Relaxed structures from a DFT study of Bi on Ge's site at the perfect screw dislocation in Ge (Fd-3m)

They can include metastable forms and reference structures, such as a clean host or a free molecule. Learned potentials proposed many of the starting structures, and made any amorphous part.

The defect in the dipole's cell (BiGe575, charge +1), relaxed in r2SCAN:
576
Lattice="21.2816 -19.7002 2.0054 20.7081 19.7002 -2.014 0 0 16.0607" pbc="T T T"
Ge 30.176 10.258 -1.008
Ge 27.84 9.491 -0.778
Ge 13.868 6.903 -0.658
Ge 13.874 9.361 -0.722
Ge 25.514 6.237 -0.581
Ge 16.19 10.206 -0.582
Ge 23.173 10.294 -0.571
Ge 25.488 13.594 -0.609
Ge 18.552 6.141 -0.489
Ge 20.865 6.988 -0.482
Ge 20.857 9.448 -0.524
Ge 16.19 12.667 -0.548
Ge 23.167 12.755 -0.517
Ge 18.504 13.509 -0.472
Ge 18.581 3.684 -0.345
Ge 18.48 15.967 -0.336
Ge 20.785 16.824 -0.314
Ge 20.722 19.279 -0.057
Ge 14.185 -0.474 0.049
Ge 16.441 0.381 -0.033
Ge 40.819 0.406 0.002
Ge 5.839 0.473 0.085
Ge 30.107 0.557 0.267
Ge 25.745 -3.669 0.409
Ge 14.113 -2.938 0.374
Ge 5.715 2.921 0.375
Ge 36.081 3.624 0.395
Ge 33.768 2.755 0.514
Ge 28.079 -2.859 0.559
Ge 8.048 3.67 0.631
Ge 11.827 -6.293 0.746
Ge 11.834 -3.874 0.668
Ge 8.047 6.149 0.735
Ge 30.47 -6.98 0.877
Ge 31.369 6.992 0.872
Ge 31.366 9.449 0.949
Ge 30.466 -9.446 0.957
Ge 10.363 9.416 1.015
Ge 9.473 -6.982 1.082
Ge 10.362 6.95 1.095
Ge 32.782 -6.173 1.233
Ge 29.014 6.322 1.211
Ge 12.699 10.191 1.239
Ge 32.786 -3.694 1.332
Ge 29.045 3.906 1.284
Ge 26.677 10.296 1.283
Ge 26.675 12.763 1.345
Ge 7.064 -2.773 1.438
Ge 12.751 2.799 1.406
Ge 15.051 6.108 1.399
Ge 17.363 9.403 1.442
Ge 24.348 9.485 1.42
Ge 15.016 13.482 1.448
Ge 22.038 6.178 1.535
Ge 17.37 6.944 1.492
Ge 24.351 7.027 1.452
Ge 19.679 10.246 1.483
Ge 19.67 12.704 1.529
Ge 21.983 13.55 1.517
Ge 4.75 -3.639 1.562
Ge 35.117 -2.94 1.588
Ge 26.71 3.166 1.558
Ge 15.069 3.646 1.551
Ge 10.752 -0.566 1.673
Ge 19.75 2.858 1.7
Ge 22.053 3.718 1.674
Ge 21.951 16.006 1.662
Ge 35.001 -0.492 1.872
Ge 17.529 -0.455 2.038
Ge 24.146 -0.493 1.995
Ge 2.294 0.44 1.987
Ge 12.968 0.371 1.964
Ge 19.828 0.405 1.984
Ge 37.316 0.375 1.982
Bi 26.623 0.473 1.959
Ge 6.974 -0.339 2.115
Ge 20.043 -16.839 2.273
Ge 22.348 -15.984 2.297
Ge 22.206 -3.731 2.311
Ge 17.59 -2.911 2.281
Ge 22.322 -13.526 2.434
Ge 19.942 -7.015 2.442
Ge 15.283 -3.755 2.384
Ge 24.518 -2.907 2.36
Ge 37.262 2.823 2.353
Ge 4.545 3.74 2.388
Ge 17.657 -12.769 2.475
Ge 24.636 -12.686 2.512
Ge 17.644 -10.309 2.528
Ge 24.634 -10.226 2.548
Ge 19.961 -9.471 2.485
Ge 15.302 -6.211 2.524
Ge 22.255 -6.182 2.455
Ge 15.337 -13.609 2.566
Ge 26.958 -6.926 2.627
Ge 10.624 -2.892 2.614
Ge 12.992 -9.489 2.734
Ge 26.952 -9.385 2.69
Ge 12.99 -7.041 2.741
Ge 29.328 -3.665 2.711
Ge 32.558 3.639 2.653
Ge 29.298 -6.14 2.82
Ge 9.201 3.007 2.765
Ge 32.547 6.111 2.799
Ge 30.155 0.597 2.93
Ge 9.102 0.598 3.048
Ge 30.178 10.273 3.016
Ge 33.986 -7.056 3.238
Ge 8.3 -6.127 3.161
Ge 30.202 3.012 3.221
Ge 11.551 6.113 3.173
Ge 8.315 -3.653 3.282
Ge 11.552 3.642 3.317
Ge 27.846 7.033 3.288
Ge 13.866 9.398 3.301
Ge 27.846 9.493 3.272
Ge 31.639 -2.901 3.365
Ge 13.873 6.932 3.365
Ge 16.191 10.214 3.434
Ge 23.17 10.285 3.445
Ge 25.484 13.581 3.394
Ge 18.544 6.133 3.524
Ge 25.513 6.244 3.47
Ge 20.859 6.981 3.533
Ge 20.854 9.44 3.489
Ge 16.184 12.673 3.468
Ge 23.165 12.744 3.496
Ge 18.498 13.517 3.545
Ge 36.288 -3.76 3.593
Ge 3.546 -2.836 3.63
Ge 16.259 2.818 3.618
Ge 25.519 3.791 3.615
Ge 38.594 -2.912 3.695
Ge 23.225 2.9 3.7
Ge 18.57 3.673 3.67
Ge 18.474 15.976 3.684
Ge 20.779 16.828 3.707
Ge 38.542 -0.454 3.935
Ge 3.381 -0.392 3.984
Ge 20.963 -0.426 4.04
Ge 16.301 0.372 3.991
Ge 23.237 0.445 4.028
Ge 33.997 0.374 4.011
Ge 40.842 0.403 3.989
Ge 20.698 19.281 3.987
Ge 13.983 -0.49 4.1
Ge 28.147 -0.404 4.075
Ge 5.638 0.46 4.066
Ge 23.523 -16.807 4.276
Ge 18.866 -16.028 4.317
Ge 18.754 -3.737 4.308
Ge 21.059 -2.883 4.288
Ge 31.793 -0.581 4.307
Ge 18.785 -6.195 4.444
Ge 25.746 -3.653 4.448
Ge 14.11 -2.938 4.389
Ge 5.713 2.922 4.392
Ge 36.073 3.646 4.426
Ge 18.834 -13.568 4.462
Ge 25.808 -13.503 4.522
Ge 21.151 -12.723 4.453
Ge 21.139 -10.263 4.496
Ge 23.46 -9.423 4.541
Ge 16.471 -7.032 4.52
Ge 23.45 -6.962 4.49
Ge 14.169 -12.789 4.623
Ge 16.479 -9.492 4.553
Ge 25.773 -6.121 4.588
Ge 11.777 -3.687 4.644
Ge 28.092 -2.853 4.598
Ge 33.756 2.799 4.569
Ge 28.129 -12.69 4.698
Ge 14.164 -10.332 4.691
Ge 28.131 -10.233 4.714
Ge 11.782 -6.165 4.748
Ge 7.992 3.859 4.687
Ge 8.002 6.278 4.766
Ge 30.472 -6.993 4.902
Ge 31.36 6.953 4.878
Ge 30.46 -9.454 4.97
Ge 10.367 9.425 5.032
Ge 31.357 9.42 4.958
Ge 9.466 -6.962 5.109
Ge 10.357 6.964 5.102
Ge 32.827 -6.304 5.234
Ge 29.044 6.158 5.241
Ge 32.842 -3.885 5.313
Ge 12.696 10.208 5.286
Ge 26.658 10.322 5.299
Ge 7.075 -2.815 5.419
Ge 29.049 3.679 5.352
Ge 15.05 6.091 5.412
Ge 24.34 9.49 5.443
Ge 26.657 12.777 5.366
Ge 12.762 2.759 5.453
Ge 17.369 6.938 5.509
Ge 24.337 7.035 5.483
Ge 17.363 9.4 5.456
Ge 19.682 10.244 5.497
Ge 19.675 12.705 5.54
Ge 15.019 13.483 5.473
Ge 21.99 13.553 5.529
Ge 4.757 -3.659 5.562
Ge 35.118 -2.941 5.603
Ge 26.717 2.93 5.6
Ge 15.078 3.624 5.571
Ge 22.029 6.177 5.55
Ge 9.071 0.551 5.689
Ge 19.746 2.86 5.713
Ge 22.053 3.717 5.689
Ge 21.963 16.013 5.673
Ge 35.2 -0.478 5.93
Ge 26.821 0.481 5.945
Ge 17.515 -0.459 6.008
Ge 6.856 -0.387 5.979
Ge 24.506 -0.403 6.01
Ge 19.791 0.405 5.986
Ge 37.455 0.376 6.008
Ge 12.85 0.325 6.129
Ge 2.29 0.437 6.056
Ge 20.049 -16.844 6.283
Ge 22.355 -15.995 6.308
Ge 22.24 -3.695 6.329
Ge 17.579 -2.914 6.288
Ge 22.327 -13.536 6.448
Ge 15.276 -3.763 6.404
Ge 24.554 -2.847 6.391
Ge 37.282 2.82 6.358
Ge 4.542 3.739 6.402
Ge 17.66 -12.756 6.495
Ge 24.642 -12.695 6.528
Ge 17.65 -10.296 6.546
Ge 19.968 -9.456 6.504
Ge 19.957 -6.998 6.462
Ge 15.298 -6.22 6.531
Ge 22.274 -6.155 6.473
Ge 15.342 -13.595 6.595
Ge 24.632 -10.237 6.563
Ge 26.951 -6.962 6.638
Ge 9.201 2.873 6.632
Ge 12.98 -9.497 6.718
Ge 26.958 -9.426 6.699
Ge 12.977 -7.037 6.705
Ge 29.29 -3.701 6.722
Ge 32.513 3.638 6.705
Ge 29.28 -6.163 6.843
Ge 10.626 -3.021 6.778
Ge 32.525 6.113 6.825
Ge 31.727 -0.622 6.949
Ge 30.173 10.253 7.024
Ge 10.722 -0.612 7.063
Ge 8.278 -6.123 7.188
Ge 31.636 -3.033 7.236
Ge 11.53 6.107 7.18
Ge 27.834 7.033 7.248
Ge 33.981 -7.035 7.307
Ge 8.275 -3.655 7.332
Ge 11.511 3.634 7.299
Ge 13.874 9.361 7.309
Ge 27.838 9.484 7.254
Ge 30.203 2.874 7.378
Ge 13.867 6.903 7.373
Ge 16.19 10.207 7.448
Ge 25.487 13.594 7.423
Ge 18.551 6.141 7.543
Ge 25.522 6.201 7.465
Ge 20.857 9.446 7.507
Ge 23.171 10.297 7.466
Ge 16.19 12.667 7.482
Ge 23.165 12.756 7.517
Ge 36.285 -3.76 7.606
Ge 3.568 -2.839 7.636
Ge 16.277 2.826 7.645
Ge 25.53 3.742 7.604
Ge 20.865 6.986 7.552
Ge 18.504 13.509 7.558
Ge 38.588 -2.91 7.721
Ge 23.224 2.893 7.711
Ge 18.582 3.684 7.689
Ge 18.481 15.967 7.694
Ge 20.786 16.825 7.716
Ge 33.856 0.322 7.876
Ge 38.54 -0.457 8.004
Ge 3.522 -0.391 8.006
Ge 20.973 -0.425 8.012
Ge 16.436 0.381 8.003
Ge 23.274 0.437 7.959
Ge 40.82 0.406 8.033
Ge 20.724 19.279 7.973
Ge 14.181 -0.475 8.083
Ge 27.855 -0.397 8.055
Ge 5.839 0.472 8.115
Ge 23.516 -16.806 8.303
Ge 18.877 -16.021 8.327
Ge 18.75 -3.729 8.318
Ge 21.057 -2.878 8.295
Ge 30.073 0.547 8.316
Ge 14.111 -2.939 8.406
Ge 5.715 2.92 8.405
Ge 36.078 3.624 8.427
Ge 18.842 -13.564 8.473
Ge 25.81 -13.503 8.547
Ge 21.155 -12.721 8.463
Ge 21.143 -10.264 8.509
Ge 16.464 -7.031 8.536
Ge 23.45 -6.965 8.505
Ge 18.779 -6.188 8.457
Ge 25.752 -3.673 8.454
Ge 33.764 2.756 8.549
Ge 14.15 -12.775 8.642
Ge 16.473 -9.491 8.569
Ge 23.46 -9.424 8.554
Ge 25.771 -6.134 8.602
Ge 28.07 -2.828 8.605
Ge 14.146 -10.307 8.705
Ge 11.833 -3.876 8.699
Ge 8.048 3.669 8.662
Ge 28.123 -12.67 8.766
Ge 28.128 -10.217 8.761
Ge 11.826 -6.296 8.777
Ge 8.047 6.147 8.766
Ge 30.47 -6.988 8.917
Ge 31.352 6.972 8.904
Ge 30.467 -9.452 8.991
Ge 10.365 9.41 9.047
Ge 31.359 9.433 8.979
Ge 9.472 -6.986 9.113
Ge 10.363 6.946 9.125
Ge 28.998 6.281 9.241
Ge 32.782 -6.175 9.265
Ge 28.987 3.86 9.319
Ge 12.7 10.19 9.27
Ge 26.677 10.293 9.313
Ge 32.785 -3.695 9.369
Ge 12.75 2.799 9.436
Ge 15.05 6.108 9.43
Ge 24.349 9.478 9.45
Ge 26.675 12.761 9.376
Ge 7.064 -2.773 9.469
Ge 17.369 6.945 9.522
Ge 24.354 7.018 9.483
Ge 17.362 9.403 9.473
Ge 19.678 10.246 9.514
Ge 15.017 13.482 9.478
Ge 21.981 13.553 9.548
Ge 4.75 -3.639 9.592
Ge 35.115 -2.94 9.62
Ge 26.708 2.922 9.611
Ge 15.068 3.647 9.581
Ge 22.04 6.171 9.565
Ge 19.67 12.704 9.56
Ge 10.749 -0.568 9.704
Ge 19.757 2.858 9.731
Ge 22.062 3.711 9.704
Ge 21.951 16.009 9.693
Ge 34.994 -0.491 9.905
Ge 26.627 0.46 9.95
Ge 24.372 -0.402 10.025
Ge 2.296 0.44 10.017
Ge 12.963 0.37 9.995
Ge 19.835 0.404 10.013
Ge 37.311 0.375 10.012
Ge 17.534 -0.455 10.068
Ge 6.973 -0.339 10.146
Ge 20.043 -16.839 10.303
Ge 22.348 -15.984 10.327
Ge 22.233 -3.702 10.338
Ge 17.59 -2.911 10.31
Ge 15.283 -3.757 10.415
Ge 24.538 -2.847 10.385
Ge 37.261 2.823 10.382
Ge 4.545 3.74 10.419
Ge 22.321 -13.526 10.464
Ge 17.658 -12.766 10.505
Ge 24.636 -12.687 10.543
Ge 19.965 -9.463 10.516
Ge 19.952 -7.003 10.472
Ge 22.267 -6.16 10.484
Ge 15.337 -13.608 10.596
Ge 17.647 -10.305 10.559
Ge 24.634 -10.227 10.578
Ge 15.299 -6.213 10.554
Ge 10.623 -2.893 10.644
Ge 26.951 -9.386 10.721
Ge 26.958 -6.928 10.658
Ge 29.317 -3.663 10.737
Ge 32.552 3.641 10.685
Ge 12.985 -9.497 10.764
Ge 12.987 -7.047 10.771
Ge 9.2 3.007 10.796
Ge 32.547 6.11 10.829
Ge 29.296 -6.137 10.854
Ge 30.106 0.594 10.957
Ge 30.176 10.268 11.044
Ge 9.101 0.597 11.079
Ge 8.299 -6.129 11.191
Ge 30.201 3.004 11.237
Ge 11.551 6.112 11.204
Ge 33.987 -7.057 11.27
Ge 8.314 -3.655 11.313
Ge 11.552 3.642 11.348
Ge 27.844 7.025 11.311
Ge 13.866 9.398 11.332
Ge 27.845 9.485 11.299
Ge 31.627 -2.897 11.395
Ge 13.873 6.932 11.396
Ge 25.484 13.581 11.423
Ge 25.522 6.21 11.486
Ge 20.853 9.439 11.518
Ge 16.191 10.215 11.465
Ge 23.169 10.288 11.47
Ge 16.184 12.673 11.498
Ge 23.164 12.746 11.524
Ge 36.289 -3.76 11.622
Ge 16.258 2.818 11.647
Ge 25.534 3.751 11.607
Ge 18.544 6.133 11.553
Ge 20.859 6.98 11.56
Ge 18.497 13.517 11.575
Ge 38.595 -2.912 11.724
Ge 3.546 -2.835 11.661
Ge 23.233 2.895 11.734
Ge 18.569 3.673 11.696
Ge 18.474 15.977 11.714
Ge 20.778 16.829 11.737
Ge 27.976 -0.352 11.879
Ge 38.545 -0.454 11.962
Ge 3.381 -0.391 12.015
Ge 16.297 0.372 12.016
Ge 23.277 0.441 12.016
Ge 33.978 0.371 12.038
Ge 40.844 0.404 12.017
Ge 20.698 19.282 12.017
Ge 13.981 -0.491 12.128
Ge 20.995 -0.424 12.052
Ge 5.638 0.46 12.098
Ge 23.524 -16.807 12.306
Ge 18.866 -16.027 12.347
Ge 18.758 -3.734 12.335
Ge 21.064 -2.879 12.311
Ge 31.764 -0.571 12.324
Ge 14.108 -2.939 12.418
Ge 5.713 2.923 12.422
Ge 18.834 -13.567 12.491
Ge 21.151 -12.721 12.482
Ge 21.14 -10.261 12.526
Ge 16.473 -7.031 12.549
Ge 23.452 -6.958 12.517
Ge 18.787 -6.192 12.472
Ge 25.744 -3.648 12.457
Ge 36.074 3.646 12.455
Ge 25.808 -13.503 12.553
Ge 16.479 -9.49 12.582
Ge 23.46 -9.42 12.569
Ge 25.773 -6.115 12.616
Ge 28.061 -2.786 12.58
Ge 33.756 2.8 12.594
Ge 14.168 -12.787 12.653
Ge 28.13 -12.69 12.728
Ge 14.164 -10.332 12.721
Ge 28.131 -10.233 12.744
Ge 11.776 -3.688 12.674
Ge 7.992 3.859 12.718
Ge 11.78 -6.167 12.778
Ge 8.002 6.279 12.797
Ge 30.474 -6.998 12.926
Ge 31.362 6.955 12.907
Ge 30.462 -9.457 12.999
Ge 31.358 9.422 12.988
Ge 9.466 -6.966 13.139
Ge 10.357 6.965 13.134
Ge 10.368 9.425 13.062
Ge 32.826 -6.301 13.262
Ge 32.838 -3.881 13.34
Ge 29.046 6.161 13.267
Ge 12.696 10.209 13.316
Ge 26.659 10.322 13.325
Ge 7.075 -2.815 13.449
Ge 29.049 3.682 13.365
Ge 15.05 6.091 13.443
Ge 26.658 12.777 13.395
Ge 12.762 2.76 13.484
Ge 17.369 6.938 13.538
Ge 24.338 7.035 13.486
Ge 17.364 9.4 13.486
Ge 24.341 9.49 13.462
Ge 19.682 10.244 13.526
Ge 15.019 13.484 13.503
Ge 4.757 -3.659 13.593
Ge 35.117 -2.941 13.631
Ge 26.716 2.934 13.616
Ge 15.078 3.624 13.6
Ge 22.03 6.178 13.578
Ge 19.675 12.705 13.57
Ge 21.99 13.554 13.558
Ge 9.071 0.551 13.72
Ge 19.744 2.861 13.739
Ge 22.049 3.718 13.71
Ge 21.962 16.013 13.703
Ge 35.202 -0.478 13.948
Ge 26.816 0.482 13.877
Ge 17.517 -0.459 14.027
Ge 6.856 -0.387 14.01
Ge 24.505 -0.402 14.026
Ge 19.794 0.405 13.988
Ge 37.457 0.377 14.032
Ge 2.29 0.438 14.086
Ge 12.85 0.325 14.159
Ge 20.05 -16.844 14.313
Ge 22.355 -15.994 14.337
Ge 17.58 -2.913 14.314
Ge 15.277 -3.762 14.432
Ge 22.238 -3.694 14.355
Ge 24.552 -2.846 14.404
Ge 37.284 2.82 14.387
Ge 4.542 3.74 14.432
Ge 22.328 -13.535 14.477
Ge 17.661 -12.755 14.524
Ge 19.969 -9.456 14.534
Ge 19.957 -6.997 14.491
Ge 22.274 -6.154 14.5
Ge 15.342 -13.594 14.624
Ge 24.643 -12.693 14.557
Ge 17.651 -10.296 14.575
Ge 24.633 -10.235 14.591
Ge 15.299 -6.219 14.56
Ge 12.98 -9.495 14.747
Ge 26.959 -9.423 14.728
Ge 12.977 -7.035 14.734
Ge 26.952 -6.957 14.662
Ge 29.286 -3.687 14.707
Ge 9.201 2.874 14.663
Ge 32.522 3.643 14.731
Ge 10.626 -3.02 14.807
Ge 29.281 -6.154 14.856
Ge 32.53 6.12 14.854
Ge 31.753 -0.618 14.963
Ge 10.723 -0.612 15.093
Ge 8.279 -6.123 15.216
Ge 11.53 6.108 15.211
Ge 33.98 -7.034 15.335
Ge 31.631 -3.026 15.263
Ge 11.511 3.635 15.33
Ge 27.839 7.041 15.273
Ge 8.276 -3.655 15.361
Ge 30.211 2.887 15.39
Ge 36.285 -3.759 15.634
Ge 25.505 3.786 15.583
Ge 3.568 -2.839 15.666
Ge 16.277 2.827 15.674
Ge 23.212 2.903 15.742
Ge 38.588 -2.91 15.75
Ge 27.955 -0.464 15.907
Ge 33.873 0.322 15.901
Ge 23.232 0.438 15.945
Ge 38.539 -0.457 16.031
Ge 3.522 -0.391 16.037
Ge 20.939 -0.429 16.028
Ge 23.517 -16.805 16.333
Ge 18.745 -3.731 16.346
Ge 21.052 -2.884 16.322
Ge 18.878 -16.021 16.357
Ge 18.842 -13.564 16.502
Ge 21.156 -12.722 16.493
Ge 21.143 -10.264 16.539
Ge 23.449 -6.965 16.533
Ge 18.777 -6.191 16.486
Ge 25.811 -13.502 16.577
Ge 16.474 -9.491 16.599
Ge 23.461 -9.424 16.583
Ge 16.462 -7.032 16.565
Ge 25.773 -6.134 16.629
Ge 14.154 -12.773 16.672
Ge 14.147 -10.304 16.734
Ge 28.124 -12.667 16.795
Ge 28.128 -10.214 16.79
